Simulation summary

crystal, case, method, remark, result
amorphous Na2Si2O5 network, "one H2O molecule, solute at rest in its lowest-energy site in one amorphous cell, centred 2.34 Å from the nearest atom of the solute-free host, minimum solute–host separation r(H–O) = 1.58 Å", r2SCAN+rVV10, "a learned potential made the glass; for the intact gas, which may also react with the glass", "highest harmonic frequency from the guest-only partial Hessian 3120 cm^-1; 2nd highest guest harmonic frequency in the frozen-host approximation 2910 cm^-1; guest harm. vib. freq. (3rd highest, glass fixed) 1590 cm^-1; 4th largest harmonic wavenumber of the guest species with the host immobilized 1100 cm^-1; 5th largest harmonic wavenumber of the guest species with the host immobilized 1020 cm^-1; 6th largest harmonic wavenumber of the guest species with the host immobilized 770 cm^-1"
amorphous Hf2Si2O5N2 network, "one Ar atom, at one cell's bottleneck, in a ring of 1 Hf, 5 Si, 4 N and 2 O atoms, centred 2.06 Å from the nearest atom of the undisturbed glass, closest contact Ar to O 2.43 Å, at the transition state", r2SCAN+rVV10, a learned potential made the glass, highest harmonic frequency from the guest-only partial Hessian 300 cm^-1; 2nd highest guest harmonic frequency in the frozen-host approximation 290 cm^-1
amorphous InGaZnO4 network, "one N2 molecule, solute at rest in its lowest-energy site in one amorphous cell, centred 1.25 Å from the nearest atom of the solute-free host, minimum solute–host separation r(N–In) = 2.45 Å", r2SCAN+rVV10, a learned potential made the glass; bonds of the glass change, "highest harmonic frequency from the guest-only partial Hessian 2450 cm^-1; 2nd highest guest harmonic frequency in the frozen-host approximation 350 cm^-1; guest harm. vib. freq. (3rd highest, glass fixed) 280 cm^-1; 4th largest harmonic wavenumber of the guest species with the host immobilized 240 cm^-1; 5th largest harmonic wavenumber of the guest species with the host immobilized 140 cm^-1; 6th largest harmonic wavenumber of the guest species with the host immobilized 130 cm^-1"
amorphous GeSe2 network, "one CH4 molecule, solute at rest in its lowest-energy site in one amorphous cell, centred 3.43 Å from the nearest atom of the solute-free host, minimum solute–host separation r(H–Se) = 2.87 Å", r2SCAN+rVV10, a learned potential made the glass, "highest harmonic frequency from the guest-only partial Hessian 3140 cm^-1; 2nd highest guest harmonic frequency in the frozen-host approximation 3130 cm^-1; guest harm. vib. freq. (3rd highest, glass fixed) 3110 cm^-1; 4th largest harmonic wavenumber of the guest species with the host immobilized 3000 cm^-1; 5th largest harmonic wavenumber of the guest species with the host immobilized 1540 cm^-1; 6th largest harmonic wavenumber of the guest species with the host immobilized 1530 cm^-1"